DFT results

formula & symmetry & case & method & remark & result & measured \\
\hline
L10 IrV & #123 & - & revPBE & - & wavenumber of the lowest-lying optical phonon at the Brillouin zone centre (negative if imaginary) 163.4 cm^-1 & - \\
AsSZn & #62 & - & PET-OMat-S (machine-learned potential) & - & wavenumber of the lowest-lying optical phonon at the Brillouin zone centre (negative if imaginary) 30.67 cm^-1 & - \\
Fe$_6$GePt & #123 & - & SevenNet-l3i5 (machine-learned potential) & doubtful: it relaxed to a cell whose proportions differ from the given one's by over 8% & wavenumber of the lowest-lying optical phonon at the Brillouin zone centre (negative if imaginary) -37.18 cm^-1 & - \\
Mo$_2$SSe$_2$Te & #156 & - & PET-OMAD-S+D3(BJ) (machine-learned potential) & - & wavenumber of the lowest-lying optical phonon at the Brillouin zone centre (negative if imaginary) 33.16 cm^-1 & - \\
chalcopyrite zinc germanium arsenide & - & -3% uniaxial strain along [001] & r2SCAN & - & wavenumber of the lowest-lying optical phonon at the Brillouin zone centre (negative if imaginary) 73.27 cm^-1 & - \\
GaInP$_2$ & #156 & -1.5% biaxial strain in the (0001) plane & PBEsol & - & wavenumber of the lowest-lying optical phonon at the Brillouin zone centre (negative if imaginary) 43.82 cm^-1 & - \\
w-BN & P63mc & +3% uniaxial strain along [11-20], other dimensions held & PBEsol & - & wavenumber of the lowest-lying optical phonon at the Brillouin zone centre (negative if imaginary) 464.5 cm^-1; ⟨ε$_∞$⟩ 4.672 & unstrained BN (phase not stated): electronic permittivity = 4.5 \\
3R-calcium disilicide & #166 & +1.2% biaxial strain in the (0001) plane & PET-OMat-S (machine-learned potential) & - & wavenumber of the lowest-lying optical phonon at the Brillouin zone centre (negative if imaginary) 153.0 cm^-1 & - \\
cubic PTO & #221 & started as Pmmm & PBEsol & - & wavenumber of the lowest-lying optical phonon at the Brillouin zone centre (negative if imaginary) -147.0 cm^-1; ⟨ε$_∞$⟩ 8.635 & PbTiO3 (P4mm): electronic permittivity = 6.25 \\
CaLiTl$_2$ & #216 & - & PET-MAD-S 1.6 (machine-learned potential) & - & wavenumber of the lowest-lying optical phonon at the Brillouin zone centre (negative if imaginary) 74.16 cm^-1 & - \\
LaYO$_3$ (lanthanum yttrium oxide) & #156 & - & PBE & - & wavenumber of the lowest-lying optical phonon at the Brillouin zone centre (negative if imaginary) 112.7 cm^-1; ⟨ε$_∞$⟩ 4.612; static refractive index n(0) averaged over directions 2.148; signed birefringence (n$_ε$ − n$_ω$) -0.046 & - \\
AgCl$_2$Li & #31 & - & PBEsol & - & wavenumber of the lowest-lying optical phonon at the Brillouin zone centre (negative if imaginary) 23.06 cm^-1 & - \\
hexagonal lithium phosphide & - & +1% biaxial strain in the (0001) plane & PBE+D3 & - & wavenumber of the lowest-lying optical phonon at the Brillouin zone centre (negative if imaginary) 126.9 cm^-1 & - \\
MgCdSSe & P3m1 & on the lattice of MgZnSSe & vdW-DF-cx & - & wavenumber of the lowest-lying optical phonon at the Brillouin zone centre (negative if imaginary) 41.03 cm^-1 & - \\
AgCl$_2$Cu & #156 & - & PBE & - & wavenumber of the lowest-lying optical phonon at the Brillouin zone centre (negative if imaginary) 23.16 cm^-1 & - \\
Mo$_3$N$_8$Ta$_4$W & #12 & - & PET-OMat-S (machine-learned potential) & - & wavenumber of the lowest-lying optical phonon at the Brillouin zone centre (negative if imaginary) 59.13 cm^-1 & - \\